When wurtzite-type GaN with boron substituted on 8.33% of the cation sites ((0001) film at -1% biaxial strain, one quasi-random Ga44B4N48 cell) is calculated with LDA (remark: not checked against measurements), the longitudinal bulk acoustic wave velocity along the c axis, open circuit is 8.43 km/s.

We ran detailed balance with unit sticking on r²SCAN+rVV10//rev-vdW-DF2 on HCN adsorbed on the Ir(111) surface (remark: the same calculation in rev-vdW-DF2 missed its lab check on binding energies) and found that its desorption rate constant at 200 °C, log10(k/s⁻¹) is -0.2, its desorption rate constant at 300 °C, log10(k/s⁻¹) is 2.8 and its desorption rate constant at 400 °C, log10(k/s⁻¹) is 4.8.